First-principles data

1. La3YBi3 intermetallic (P2_13): r²SCAN+rVV10 states at Fermi level with spin-orbit coupling 0.54 per eV per atom
2. Ca2Au3InAl4 intermetallic (P-4m2): r2SCAN states at Fermi level with spin-orbit coupling 0.41 per eV per atom
3. Sr3Ga2TaO9 (strontium gallium tantalum oxide) (P-3m1): r2SCAN states at Fermi level with spin-orbit coupling 0.20 per eV per atom
4. Ti4RuIr3 (Fmmm): r2SCAN states at Fermi level with spin-orbit coupling 0.85 per eV per atom, cohesive energy with spin-orbit coupling 6.36 eV/atom
5. Zr6InBi2 (P-62m): r2SCAN states at Fermi level with spin-orbit coupling 0.35 per eV per atom
6. SmRhSn (P-62m): r2SCAN states at Fermi level with spin-orbit coupling 0.79 per eV per atom
7. Tl2Cr2TaSe6 (C2/m): r²SCAN+rVV10 states at Fermi level with spin-orbit coupling 0.22 per eV per atom
8. Au5Al2 intermetallic (C2/c): r2SCAN states at Fermi level with spin-orbit coupling 0.26 per eV per atom
9. TiNb3Sn2B2 (titanium niobium tin boride) (P3m1): r2SCAN states at Fermi level with spin-orbit coupling 0.48 per eV per atom
10. ScCo6Sn6 intermetallic (P6/mmm): r2SCAN states at Fermi level with spin-orbit coupling 0.58 per eV per atom
11. HfCo4Ga intermetallic (F-43m): r2SCAN states at Fermi level with spin-orbit coupling 1.36 per eV per atom
12. Na3Cr2ZrTe6 (sodium chromium zirconium telluride) (C2/m): r²SCAN+rVV10 states at Fermi level with spin-orbit coupling 0.45 per eV per atom
13. Mn5Pd6Sn intermetallic (P2/m): r2SCAN states at Fermi level with spin-orbit coupling 0.34 per eV per atom
14. CaY2Pt3 intermetallic (P4/mmm): r2SCAN states at Fermi level with spin-orbit coupling 0.46 per eV per atom, cohesive energy with spin-orbit coupling 5.42 eV/atom
15. Hf2Ni2Al (Cmmm): r2SCAN states at Fermi level with spin-orbit coupling 0.61 per eV per atom, cohesive energy with spin-orbit coupling 5.49 eV/atom
16. Au14InAl (Amm2): r2SCAN states at Fermi level with spin-orbit coupling 0.30 per eV per atom